Simulation summary

Compound & Space group & Functional & Gain of a spin spiral over the lowest collinear order [meV per magnetic atom] & Twist of the spin spiral [° per nm] & Angle from collinear of the spiral's nearest spins that turn [°] \\
\hline
Mn3Fe4Pd & Fmmm & r2SCAN & 0.0 & 0 & 0.00 \\